According to r2SCAN+rVV10, a freestanding (111)-oriented HfO$_{2}$ thin film 5 cation layers thick, cut from the ferroelectric orthorhombic Pca2_1 phase (P ∥ c, 4 HF(ads) per face, 45 Å² cell) (remark: not checked against measurements) has a cation interlayer relaxation Δd_1,2 vs. bulk (counted from the P+ surface) of 3.2 %, a cation interlayer relaxation Δd_2,3 vs. bulk (counted from the P+ surface) of 0.2 %, a cation interlayer relaxation Δd_3,4 vs. bulk (counted from the P+ surface) of 0.7 % and a cation interlayer relaxation Δd_4,5 vs. bulk (counted from the P+ surface) of 0.2 %.
According to r2SCAN+rVV10, an unsupported (100) nanosheet comprising 8 cationic layers of t-ZrO$_{2}$ (P42/nmc) (2 oxygen per 37 Å² of each face exchanged for 2 fluorine apiece, indices for lattice parameters 3.6, 3.6 and 5.2 Å) (remark: not checked against measurements) has a (d_1,2 − d$_{bulk}$)/d$_{bulk}$ for cation planes numbered from the surface (mean over both sides of the slab) of -4.3 %, a (d_2,3 − d$_{bulk}$)/d$_{bulk}$ for cation planes numbered from the surface (mean over both sides of the slab) of 1.1 %, a (d_3,4 − d$_{bulk}$)/d$_{bulk}$ for cation planes numbered from the surface (mean over both sides of the slab) of -0.8 % and a (d_4,5 − d$_{bulk}$)/d$_{bulk}$ for cation planes numbered from the surface (mean over both sides of the slab) of 0.8 %.
At the r2SCAN+rVV10 level, an m-Hf$_{0.5}$Zr$_{0.5}$O$_{2}$ (100) slab in vacuum (P21/c, 7 cation layers) (Hf and Zr alternating from plane to plane, clean and uncapped) (remark: this method missed its lab check) shows a relaxation of the metal-layer spacing d_1,2 compared with the bulk crystal (first layer on the side with the higher vacuum energy level) of -2.2 %, a relaxation of the metal-layer spacing d_2,3 compared with the bulk crystal (first layer on the side with the higher vacuum energy level) of 0.2 %, a relaxation of the metal-layer spacing d_3,4 compared with the bulk crystal (first layer on the side with the higher vacuum energy level) of -0.2 %, a relaxation of the metal-layer spacing d_4,5 compared with the bulk crystal (first layer on the side with the higher vacuum energy level) of 0.0 %, a relaxation of the metal-layer spacing d_5,6 compared with the bulk crystal (first layer on the side with the higher vacuum energy level) of -1.4 % and a relaxation of the metal-layer spacing d_6,7 compared with the bulk crystal (first layer on the side with the higher vacuum energy level) of -2.0 %.